Simulation summary

According to LAK ΔSCF on r2SCAN geometries, an O atom (of a hydroxyl; neighbours Ga at 1.90 Å (which has 3 O), Ga at 1.97 Å (5 O); H at 0.968 Å; 0.97 Å from the defect) at interstitial H (charge -1; as a hydroxyl; nearest metals Ga at 2.4 Å, Ga at 2.5 Å, Zn at 2.8 Å, Ga at 2.9 Å and Ga at 3.0 Å) in amorphous Ga-Zn-O with Ga:Zn = 5:1 (remark: a learned potential made the glass; metals trap two of the electrons; includes a lasting rearrangement of the glass; without the cell's charged background, about 0.2 eV higher per unit of positive charge) has an O 1s chemical shift in binding energy, referenced to the average of all O sites in the defect-free film of 0.98 eV.
At the rev-vdW-DF2 level, the reaction ZrCpCl3* → ZrCpCl2* + Cl* on Al-terminated D023-ZrAl3(110) shows a Zr–Cl distance in the transition state, breaking bond of 3.22 Å, an abs(ν_imag) at the TS, rigid slab of 86 1/cm, a net Bader charge on the adsorbate in the activated complex of -1.18 e and a ΔZPE‡ (forward) of -0.01 eV.
According to r2SCAN on r2SCAN+rVV10 geometries, an F atom (bonded to Hf of the surface) of reacted F2 (split into 2 × F (on Hf)) on hydroxylated monoclinic HfO2(001), with 7.6 bridging OH per nm² (coverage 0.95 per nm²) (remark: other products may be lower) has a Bader charge on F in the ground state of -0.73 e, a Bader charge on F in the core-hole state, including the charge of the hole of 0.02 e and a Bader electrons gained by the adsorbate upon core-hole creation (overestimates the charge transfer) of 0.24.
According to HSE06 ΔSCF on r2SCAN geometries, an In atom (neighbours O at 2.06, 2.11, 2.17, 2.18, 2.36 and 2.39 Å; nearest metal Ga at 3.16 Å; 2.43 Å from the defect) at interstitial H (charge +1; as a hydroxyl; nearest metals In at 2.4 Å, In at 2.4 Å, In at 3.0 Å, Ga at 3.1 Å and Ga at 3.1 Å) in amorphous In-Ga-O with In:Ga = 2:1 (remark: not checked against measurements; a learned potential made the glass; without the cell's charged background, about 0.2 eV higher per unit of positive charge) has an In 3d chemical shift in binding energy, referenced to the average of all In sites in the defect-free film of -0.22 eV.
At the DFT-HSE06 level, Li on Zn's site next to Mg on Zn's site in wurtzite ZnO (P63mc) (charge 0, spin 1/2, about Cs symmetry, nucleus: O with 3 Zn at 2.01 to 2.02 Å, with the most spin) shows a ¹⁷O HFC principal value A_ii (lowest in magnitude) of 64.8 MHz, an oxygen-17 hyperfine interaction tensor eigenvalue with the middle absolute value of 64.9 MHz, a ¹⁷O HFC principal value A_ii (greatest in magnitude) of -270 MHz and a core contribution to the ¹⁷O Fermi contact term of 96.5 MHz.
At the r2SCAN on r2SCAN+rVV10 geometries level, a C atom (in a molecule with no bond to the surface; bonded to 3 H and Si; one of 3 alike) of intact adsorbed SiMe3(NMe2) on Ru(0001), with a full layer of H in fcc hollows (coverage 0.99 per nm²) (remark: the hole is probably overscreened in this small cell) shows a Bader charge on C in the core-hole state, including the charge of the hole of -1.42 e and a Bader electrons gained by the adsorbate upon core-hole creation (overestimates the charge transfer) of 0.21.
According to r2SCAN-D4//ωB97X-D3(BJ), the Ti(CH₃)Cl₃·CH₃CH(CH₃)OH adduct preceding gas-phase protolysis to Ti(CH₃CH(CH₃)O)(CH₃)Cl₂ and HCl (singlet) (remark: not checked against measurements) has an enthalpy change from the free reactants at 298 K of -49.1 kJ/mol.
According to DFT-r2SCAN, the B(Si)–Ge(Si) center in 4H-carborundum (P6₃mc) (4H polytype, charge -1, on the Si site with 4 C at 1.89 to 1.90 Å, atom: B with 4 C at 1.74 to 1.79 Å, part of the defect) has a ground-state Bader charge of B of 1.74 e.
At the r2SCAN molecular dynamics level, one impact of a neutral 25 eV Ar atom on unterminated amorphous Al₂O₃ (incident along the normal, aimed at a point 0.1 Å from the highest atom, which is O, on a line that passes 0.10 Å from O at the top and 1.49 Å from Al 0.5 Å below the top, slab at 0 K, depths below the host's highest atom, negative above it) (remark: one trajectory, not a mean; a learned potential made the glass) shows a projectile nearest-neighbour distance after 1.2 fs of 3.32 Å, a projectile nearest-neighbour distance after 7.1 fs of 2.67 Å, a projectile nearest-neighbour distance after 13.1 fs of 2.05 Å, a projectile nearest-neighbour distance after 19.8 fs of 1.62 Å, a projectile nearest-neighbour distance after 21.4 fs of 1.62 Å and a projectile nearest-neighbour distance after 31.9 fs of 2.03 Å.
According to DFT-r2SCAN, rutile GeO₂:Zr (P42/mnm) with Zr_Ge on 6.25% of Ge sites, 2.2×10²¹ cm⁻³ (periodic array of neutral dopants, at the undoped r2SCAN lattice, no spin-orbit coupling) (remark: not checked against measurements) has an electron–dopant scattering potential (rms matrix element × cell volume) for states 0.90 Å⁻¹ apart and 1.89 eV from the band edge of 20 eV Å³.
According to RPBE, diffusion of the pair of substitutional P and a vacancy on Cu sites in bulk θ-CuAl2 (remark: not checked against measurements; a path might leave an antisite behind) has a migration barrier E_m of 0.95 eV.
According to DFT-r2SCAN, a-Al₂O₃/a-InGaZnO₄ interface with a nearby aluminum vacancy (1.8 Å into the amorphous Al2O3 from interface 1) (remark: one site in one model; a metastable level in HSE06; the glass itself may hold the carrier; includes a wider rearrangement of the stack; the same calculation in HSE06 missed its lab check) has a thermodynamic charge-state transition energy (-1/-2) measured from the valence band top of amorphous InGaZnO₄ of 0.73 eV.
According to ωB97X-V, the transition state of the gas-phase ligand exchange Ru(acac)2(CO)2 + AlCl3 → Ru(acac)Cl(CO)2 + Al(acac)Cl2 (singlet path, step 1 of 2; acac: acetylacetonate) has an aluminum–oxygen distance for the bond that the reaction forms of 1.80 Å and an aluminum-oxygen bond order from Mayer analysis for the bond that the reaction forms of 0.77.
According to r2SCAN+rVV10, the reaction PH2C(CH3)3(g) → PHC(CH3)3* + H* (dissociative adsorption; PHC(CH3)3 goes to the Si rest atom and H to the Si adatom) at an adatom and the nearest rest atom (bare Si and bare Si) on clean Si(111)-2×2 with adatoms (1.54 nm² cell) has a bond distance of the new P-Si bond in the product state of 2.27 Å and a bond distance of the new H-Si bond in the product state of 1.50 Å.
According to rev-vdW-DF2, SiH₃ adsorbed on CsCl-type RuSi(110), Ru/Si termination, Cl precoverage 7.2 nm⁻² (0.97 nm² cell) (remark: this method missed its lab check on clean surfaces) has a formation energy w.r.t. SiH₄(g) + H₂(g) of -0.81 eV and a change in adsorption energy relative to the clean surface (positive = weaker binding) of 0.53 eV.
At the rev-vdW-DF2//r2SCAN+rVV10 level, the reaction Ga(C2H5)* + F* + Zn(C2H5)2(g) → Ga(C2H5)2* + ZnF(C2H5)(g) at the added Ga atom (originally bonded to 6 F) on (01-12) GaF₃ with one additional GaF₃ unit (2.01 nm² cell) (remark: not checked against measurements) shows a reaction energy of the ligand uptake step of -0.24 eV.
According to HSE06 on r2SCAN geometries, an In atom (bonded to 5 O at 2.05 to 2.36 Å) in amorphous phase of In-Ga-Zn-O with 2:1:1 cation stoichiometry (defect-free, quenched sample 8) (remark: such values missed their lab check, which had only other elements; a learned potential made the glass) has a ¹¹⁵In quadrupolar coupling constant C_Q of 195 MHz.
At the RPBE+D4 level, C diffusion along the coincidence interface of Mo(110) with two sheets of graphene (matched at 16:22 surface cells, rotated by 6.2°, graphene strained by -0.1% and -2.6%) (remark: the same calculation in r2SCAN missed its lab check; an idealized interface; its electronic state is unsure; its dispersion energy is unsure; some host atoms leave their sites in the lowest form) shows a ΔE_seg (reference: most stable solute site in bulk Mo, negative = segregation favored) of -1.39 eV.
According to binary-encounter-Bethe (BEB) theory on G0W0 levels//ωB97X-D3(BJ), gaseous VO2Br (name: bromodioxovanadium) (remark: not checked against measurements) has a peak value of the total electron ionisation cross-section Q_ion of 10.3 Å² and an electron ionization (EI) cross-section peak energy of 81 eV.
At the rev-vdW-DF2 level, the band of the Si-N stretch of N bonded to two C and Si (mixed with the skeletal bend at Si bonded to two C, N and O; skeletal bend at N bonded to two C and Si; one mode per cell) at the reacting site after the step O-H* + SiMe3(NC4H8) → O-SiMe2(NC4H8)* + CH4 on amorphous SiO₂ surface carrying 4.1 × 10¹⁴ OH/cm² (1.5 nm² cell) (remark: not checked against measurements; one small patch, and a learned potential made the glass; the product may have lower forms; less sure, as it couples to atoms that were held) shows an infrared intensity I_⊥ (per cell, field perpendicular to the surface plane) of 7.5 km/mol.
According to LAK with a full core hole on r2SCAN geometries, an O atom (neighbours Ga at 1.88 Å (which has 4 O), Zn at 1.92 Å (4 O), Zn at 2.05 Å (4 O), Zn at 2.18 Å (5 O)) in amorphous Ga-Zn oxide (Ga:Zn = 1:2) (defect-free, quenched sample 1, 1 eV broadening, energy scale calibrated to ZnO's measured peak) (remark: such values missed their lab check; a learned potential made the glass) has a leading-edge position of the O K-edge XAS at σ_abs = 0.25 Mb of 532.06 eV, a centre of gravity of the oxygen K-edge X-ray absorption spectrum over 528–548 eV of 538.68 eV, a 1st peak energy in O K-XANES (of 2 peaks) of 534.4 eV and an O K-edge XAS peak position (peak 2 of 2) of 537.1 eV.
At the PBE0-D3(BJ)//ωB97X-D3(BJ) level, gaseous WCl5(NiPr2) (name: pentachloro(diisopropylamido)tungsten) (remark: not checked against measurements; the ion is at best metastable) shows an adiabatic ionisation potential (AIP) of 8.36 eV.
At the LAK on r2SCAN geometries level, a Zn atom (bonded to 4 O; 3.97 Å from the defect) at an O vacancy holding one H (charge -1; as H on metal; the missing O was bonded to 3 In; nearest metals In at 1.7 Å, In at 2.3 Å, In at 2.5 Å, In at 3.0 Å and In at 3.0 Å) in amorphous In-Zn-O with In:Zn = 2:1 (remark: such values missed their lab check; a learned potential made the glass; the structure isn't a minimum in HSE06; it may ionize in a larger cell; metals trap two of the electrons, and in HSE06 such forms are almost never as stable as charge +1) shows a C_Q(⁶⁷Zn) of -19.8 MHz.
At the HSE06-D3(BJ)//r2SCAN+rVV10 level, the reaction O-H* + O-GaCl2* → (O)2GaCl* + HCl (later ligand exchange; following O-H* + GaCl3 → O-GaCl2* + HCl; the grafted Ga is bonded to one O and two OH of the surface) on β-phase Ga₂O₃(010) surface after hydroxylation, with areal densities of 5.8 nm⁻² for terminal OH and 5.8 nm⁻² for bridging OH (1.37 nm² cell) (remark: not checked against measurements) shows a reaction energy including product desorption of 1.77 eV, a ΔE_rxn (separated products, best site found) of 1.61 eV, an E_rxn, adsorbed final state, no desorption of 1.37 eV and an energy of desorption of the gaseous product of 0.40 eV.